At the r2SCAN+rVV10 level, the etch step (*Si)3Si• + ClF3(g) → (*Si)3SiF + ClF2(g) (the dangling bond taking F from ClF3) on Si(111) with a single hydrogen atom chemisorbed on each first-layer silicon atom (1.15 nm² cell) (remark: other bonds change too) shows a zero-point contribution to ΔE_rxn from separated reactants to separated products of -0.03 eV. At the r2SCAN+rVV10 level, the etch step HF(g) → F (on 1 Hf) + H (on 1 O) (HF splitting its H-F bond, starting over Hf and O) on fluorinated monoclinic HfO2(001), with 7.6 bridging F per nm² (1.06 nm² cell) (remark: the surface is metastable, as it has a lower form) shows a zero-point energy correction to the reaction energy, from separated reactants to product of 0.10 eV. According to r2SCAN+rVV10, the reaction Si-N + HF → Si-F + H-N of one molecule with one Si-N bond in amorphous hydrogenated silicon-rich nitride (SiN:H) with 13 atomic percent hydrogen (simulation cell Si52N56H16) (at one 1.75 Å bond picked as typical, with the attacked Si bonded to 4 N, and the leaving N to 3 Si at angles of 118° and 127° to the bond) (remark: the glass is a bond-switching model; the attacked bond doesn't fully break) has a zero-point energy correction to the reaction energy (relative to the free gas and the empty glass) of 0.14 eV. According to r2SCAN+rVV10, the reaction Hf(NMe2)3* → Hf(NMe2)2* + NMe2* (further dissociation; following Hf(NMe2)4 → Hf(NMe2)3* + NMe2*; the grafted Hf is bonded to one N of the surface) on bare β-Si3N4(0001) (1.50 nm² cell) (remark: other bonds change too; the initial surface has a lower form) has a ΔZPE of reaction of 0.01 eV.